Q: What does DFT-PBEsol give for the (10-10) surface of Zr2GeN (P63/mmc)?
A: The surface energy σ is 1.6 J m-2.

Task: estimate the DFT-r2SCAN result for the (100) face of GaAl₃P₄ (P-43m).
Answer: ΔE_ads(NH₃) at the r²SCAN level -1.39 eV

Q: What does band alignment in G0W0 (on r2SCAN's bands) give for the (11-20) surface of BiZnO3 (R3) (remark: from the mean of two faces 0.4 eV apart)?
A: The E_vac − E_VBM at the G0W0 level is 6.63 eV and the one-shot GW electron affinity at the most stable facet is 5.09 eV.

Task: estimate the DFT-r2SCAN result for MgCd₂O₃ (Cmc2₁).
Answer: flatness of the minimum-surface-energy crystal shape 1.07, average surface energy of the equilibrium crystal shape 1.17 J m-2 and 5 nm particle formation energy -1.615 eV atom⁻¹

Q: What does DFT-r2SCAN give for the (02-21) face of Mg₇HgZn₄O₁₂ (P3m1)?
A: The surface energy σ is 1.2 J m-2.

Task: estimate the r2SCAN+rVV10 result for FeAsTe (P2₁/c).
Answer: density 8.08 g/cm^3, E_hull (compound itself excluded from the hull) -17 meV/atom and cohesive energy per atom 3.64 eV atom⁻¹
As measured, FeAsTe (P21/c) has a density of 7.98 g/cm³ (arsenopyrite type, 298 K, X-ray density).

Q: What does r2SCAN+rVV10 give for Tl₆Si₂O₇ (P-3)?
A: The density is 7.43 g/cm^3, the E_hull (compound itself excluded from the hull) is -56 meV/atom and the cohesive energy per atom is 4.63 eV atom⁻¹.

Q: What does DFT-r2SCAN give for Hf₂Rh₅Ga (Pbam)?
A: The volume is 15 A^3/atom.

Task: estimate the r2SCAN+rVV10 result for a nitrogen interstitial (Nᵢ) in In₃Te₂ (R-3m).
Answer: binding energy for single-N insertion -1.22 eV, lattice volume expansion due to a single nitrogen interstitial 4.4 Å³ and net cell magnetic moment change ΔM for one added N atom 0.00 μ_B

Q: What does DFT-r2SCAN give for Sc₂MgO (P6₃/mmc)?
A: The rigidity modulus is 46 GPa and the modulus of elasticity in tension is 117 GPa.

Q: What does DFT-r2SCAN give for Co₁₃Pt₂ (P-1)?
A: The minimum anti-site pair energy is -0.05 eV.

Task: estimate the r2SCAN0 result for Rb₁₆Hg₇MnF₃₂ (P4/mmm) (remark: the magnetic order is undecided).
Answer: magnetization M 0.1 μB per atom